Calculated properties

compound; system; method; remark; ¹¹⁵In NMR quadrupolar coupling parameter C_Q [MHz]
low-density non-crystalline InGaZnO4 (mass density 5.24 g/cm³); "In atom (bonded to 5 O; 3.31 Å from the defect) at an O vacancy holding one H (charge +1; as H on metal; the missing O was bonded to 2 In and 2 Zn; nearest metals In at 2.2 Å, Zn at 2.3 Å, Zn at 3.2 Å, In at 3.3 Å and Ga at 3.5 Å)"; HSE06 on r2SCAN geometries; "such values missed their lab check, which had only other elements; a learned potential made the glass; includes a lasting rearrangement of the glass"; -335